First-principles data

According to r²SCAN, tetragonal Rh₈CuNi (space group P4/mmm, No. 123) (at 16 GPa) has a theoretical E_g of 0.00 eV.
At the r²SCAN level, tetragonal HfVO₄ (space group I-4m2, No. 119) shows a mass density of 6.608 g cm⁻³, an average nearest-neighbour interatomic distance of 1.954 Å, a cell length a of 3.849 Å, a lattice constant c of 9.955 Å and a mean V-site bond distance (CN = 6) of 1.948 Å.
According to r²SCAN, rhombohedral Ta₂WCo₉ (space group R3m, No. 160) has a cell length a of 5.087 Å, a lattice constant c of 18.50 Å, a mass density of 12.93 g cm⁻³, an average nearest-neighbour interatomic distance of 2.459 Å, a shortest Ta–neighbor distance in the first coordination shell of 2.544 Å and a maximum first-shell bond length around tantalum of 2.594 Å.
At the DFT-LDA level, orthorhombic ordered Si₀.₅Ge₀.₃₇₅Sn₀.₁₂₅ (space group Amm2, No. 38) (at 1 GPa) shows a cell volume per atom of 21.9 Å3/atom.
At the GGA-PBEsol level, rhombohedral ordered Na₀.₅Li₀.₅GeCl₃ (space group R3, No. 146) shows a total (electronic + ionic) dielectric constant of 8.8.
At the r²SCAN level, trigonal Au₂In₂Bi (space group P3m1, No. 156) shows a mass density of 10.89 g cm⁻³, an average nearest-neighbour interatomic distance of 2.844 Å, a cell length a of 4.491 Å, a lattice constant c of 7.268 Å and a mean Bi-site bond distance (CN = 6) of 3.061 Å.
According to vdW-DF-cx, tetragonal CuPN₂ (space group I-42d, No. 122) (-0.8% biaxial strain in the (100) plane) has a cell volume per atom of 9.6 Å3/atom.
According to PET-OMat-S (machine-learned potential), trigonal AuPd₂CoSn₂ (space group P3m1, No. 156) has a cell volume per atom of 17.0 Å3/atom.
According to MACE-MPA-0 (machine-learned potential), orthorhombic ZrCo₅NiGe₆ (space group Cmm2, No. 35) (-1% biaxial strain in the (010) plane) has a cell volume per atom of 13.3 Å3/atom.
According to HSE, Au2CuSn (space group Fm-3m) (at 4 GPa) has a cell volume per atom of 17.2 Å3/atom.
At the rev-vdW-DF2 level, monoclinic NbPt₂S₄Se₂ (space group C2/m, No. 12) shows a cell volume per atom of 20.2 Å3/atom.
In the lab, LaAlO3 (R-3c) shows a formation enthalpy of -3588 kJ/mol for La2Al2O6 (298 K). At the r²SCAN level, rhombohedral LaAlO3 (space group R-3c) shows a ΔE_f of -3.69 eV per atom.
According to r²SCAN, Ir2Pb (space group Pnma) has a bulk modulus of 172 GPa.
At the r²SCAN level, orthorhombic TaTi₃Si₂ (space group Fmm2, No. 42) shows a theoretical E_g of 0.00 eV.
According to PBEsol+DMFT, cubic Rb₂AuRhF₆ (space group Fm-3m, No. 225) has a highest long-lived on-site d-electron moment in the paramagnetic (PM) phase of 0.025 μ_B and a highest instantaneous on-site magnetic moment of the d electrons of 0.825 μ_B.
According to PET-MAD-S 1.6 (machine-learned potential), rhombohedral LiAgC₂N₂ (space group R-3m, No. 166) (remark: without LO-TO splitting) has a highest optical phonon frequency at Γ of 2223 cm-1.